| Crystal | Space group | Case | Method | Result |
|---|---|---|---|---|
| HfSeTe | - | freestanding sheet | GGA-PBE | work function 4.72 eV |
| Zn2SnGeO6 | R3 | +1.5% biaxial strain in the (10-10) plane | rigid-ion Morse (force field) | energy relative to the unstrained cell 5.555 meV/atom; mean in-plane stress, positive in tension 5.691 GPa |